[LDA] tungsten carbide [Fm3̄m, #225], lattice fixed to that of TiC: density of electronic states g(E) within roughly 0.2 eV on either side of the Fermi level = 0.485 states/eV per atom
[PET-OMAD-S (machine-learned potential)] CaYPS [R3m, #160]: V/N = 22.5 Å^3/atom
[HSE12] ScRhZnCd3 [R3m] (remark: doubtful: it includes the strain energy of another functional's geometry): enthalpy of mixing ΔH_mix from the F4̄3m end members ScRhZn₄ and ScRhCd₄ = 27.79 meV atom⁻¹
[HISS] YSc₄AlN₆ [Pmmm, #47]: calculated band-gap energy = 1.73 eV